Crystal & Symmetry & Theory & Result & experiment \\
\hline
Cu$_{3}$GdO$_{3}$ & P-4 & DFT-r2SCAN & density 6.78 g/cm³; energy above competing phases 72 meV/atom; cohesive energy 5.05 eV/atom & - \\
Cu$_{3}$SrSbO$_{5}$ & P-1 & DFT-r2SCAN & density 5.58 g/cm³; energy above competing phases 94 meV/atom; cohesive energy 4.44 eV/atom & - \\
RuTiTeO$_{7}$ & C222$_{1}$ & r²SCAN+rVV10 & density 6.08 g/cm³; energy above competing phases 44 meV/atom; cohesive energy 5.15 eV/atom; states at Fermi level 0.03 per eV per atom & - \\
IrNiY$_{2}$ & P2$_{1}$/m & DFT-r2SCAN & density 8.54 g/cm³; energy above competing phases 6 meV/atom; cohesive energy 5.67 eV/atom; states at Fermi level 0.51 per eV per atom & - \\
Au$_{2}$Sr$_{3}$O$_{4}$ & P-3m1 & DFT-r2SCAN & density 6.35 g/cm³; energy above competing phases 146 meV/atom; cohesive energy 4.58 eV/atom & - \\
Co2ClF3 & P-1 & r²SCAN+U+rVV10 & density 4.12 g/cm³; energy above competing phases 28 meV/atom & - \\
TaCuF$_{8}$ & P2$_{1}$ & r²SCAN+rVV10 & density 5.11 g/cm³; cohesive energy 4.71 eV/atom & - \\
Mg2Hf3Ta2N8H2 & R-3m & DFT-r2SCAN & density 9.86 g/cm³; cohesive energy 6.19 eV/atom & - \\
NbHf$_{4}$C$_{4}$ & I4/m & DFT-r2SCAN & density 11.64 g/cm³; energy above competing phases 70 meV/atom; cohesive energy 7.83 eV/atom; states at Fermi level 0.46 per eV per atom & - \\
Mn ferrite & R-3 & r²SCAN+U & density 3.86 g/cm³; energy above competing phases 83 meV/atom & MnFe2O4 (spinel, Fd-3m): density 4.87 g/cm³ (X-ray density) \\
IrI2Br2 & P-1 & r²SCAN+rVV10 & density 6.28 g/cm³; energy above competing phases 13 meV/atom; cohesive energy 2.94 eV/atom & - \\
CaBa$_{3}$GeN$_{4}$ & P1 & DFT-r2SCAN & density 5.10 g/cm³; cohesive energy 4.22 eV/atom & - \\